Computed values

formula; symmetry; system; method; remark; result
surface reaction NH2NH_ads → NHNH_ads + H_ads on single-crystal Ir(100); -; -; optB88-vdW//rev-vdW-DF2; the same calculation in rev-vdW-DF2 missed its lab check; intrinsic activation energy of the surface step, from the adsorbed reactant 0.76 eV
amorphous HfO2 with 6.7 OH per nm²; -; "band of the O-H stretch of OH bonded to two Hf (the lower in wavenumber of 2 such; one mode per cell) at the reacting site before the step O-H* + O-HfCl3* → (O)2HfCl2* + HCl (earlier: HfCl4 binds at O-H and loses Cl as HCl), 1.2 nm² cell"; GGA-PBEsol; "not checked against measurements; one small patch, and a learned potential made the glass"; IIR per cell (E ⊥ surface) 3.9 km/mol
Al/Rh-terminated RhAl(110) with O in a subsurface interstitial position; -; most stable subsurface site within 2.15 Å of the surface, 1.3 O per nm²; rev-vdW-DF2; -; "largest shift in a host atom's position 0.79 Å; deformation energy E_def of the host lattice 2.01 eV"
CH4 adsorbed on Si/Ti-terminated Ti5Si3(0001); -; -; rev-vdW-DF2; the program warned about an electronic state; longest carbon-hydrogen bond length in the adsorbate 1.11 Å
α-Al2O3; R-3c; C on O's site next to La on Al's site, charge -1, spin 1/2, about C1 symmetry, nucleus: Al with 5 O at 1.84 to 2.07 Å and 1 C at 1.91 Å, 1.91 Å from the atom with the most spin; DD-PBE0 on HSE06 geometries; the isotropic part lacks core polarization; "a_iso(²⁷Al) -41.1 MHz; axial part b of the aluminum-27 hyperfine interaction (A∥ = A_iso + 2b) 2.48 MHz"
Si0.5Ge0.5(100)-(2×1) with one H on each dimer atom, then H replaced by F at 0.8 per nm²; -; recoil ejection of SiF from the surface, 8.598 eV recoil along the outward surface normal applied to SiF as a unit, 2 Si-Si and 1 Si-Ge surface bonds, Si 1.57 Å beneath the topmost atom, 1.22 nm² supercell, T = 0 K, single MD trajectory; r2SCAN molecular dynamics; -; max atomic displacement (slab atoms, at the time of SiF escape) 1.08 Å
amorphous Ga-Zn oxide (Ga:Zn = 2:1); -; O atom (bonded to 3 Ga at 1.86 to 1.93 Å), defect-free, quenched sample 6; r2SCAN with semicore states; "such values missed their lab check; a learned potential made the glass"; nuclear quadrupole coupling constant C_Q of ¹⁷O 5.25 MHz
layered hexagonal Al0.75Sc0.25N held planar, containing substitutional oxygen on 6.25% of anion sites compensated by vacancies on 2.08% of cation sites; -; film constrained in plane to the (0001) net of the wurtzite phase, equibiaxial strain -1%, alloy modeled by one Al35Sc12N45O3 SQS; r2SCAN+rVV10; not checked against measurements; energy relative to the wurtzite film 352.0 meV per formula unit
Ru(0001)/w-Al0.86B0.14N(0001)/Ru(0001) junction in short circuit; -; thickness 8 cation planes, ordered alloy with minority-cation zigzag chains, hcp Ru at the film's in-plane lattice, single-domain, layers numbered from the interface with negative bound charge (P pointing away from it); r2SCAN+rVV10; "not checked against measurements; an interface reacted"; "layer-resolved density of states at EF for cation layer 1 0.0089 per eV per cation; layer-resolved density of states at EF for cation layer 2 0.00081 per eV per cation; layer-resolved density of states at EF for cation layer 3 8.6e-05 per eV per cation; layer-resolved density of states at EF for cation layer 4 1.9e-05 per eV per cation; layer-resolved density of states at EF for cation layer 5 7.3e-05 per eV per cation; layer-resolved density of states at EF for cation layer 6 0.00060 per eV per cation"
[WOF5(OH)]³⁻(aq); -; pentagonal bipyramidal, doublet; B3LYP-D4/C-PCM with no outer waters; -; "oxygen–hydrogen bond length for the most positive hydrogen 0.970 Å; ZPE 65.7 kJ mol⁻¹; CN of W 7"
β-silicon nitride; -; Nb-for-Si substitution, charge state -1, S = 1, approximately Cs symmetry; PBEsol on HSE06 geometries; -; "summed spin population Σρ(N) 0.50 electrons; summed spin population Σρ(Nb) 1.24 electrons; summed spin population Σρ(Si) 0.27 electrons"
hexagonal La2O3; P-3m1; Hf on La's site next to a vacancy of O, charge -3, spin 1, on the O site with 4 La at a mean 2.39 Å, about Cs symmetry, nucleus: La with 6 O at 2.38 to 3.01 Å, with the most spin; HSE06 hybrid DFT; "hardly checked against measurements for such a metal; the ground state is unsure; the orbital term is left out, and may be large; the isotropic part lacks core polarization"; "isotropic hyperfine constant a_iso of ¹³⁹La 55.0 MHz; anisotropic HF constant b of ¹³⁹La (defined by A∥ = a + 2b) -5.68 MHz"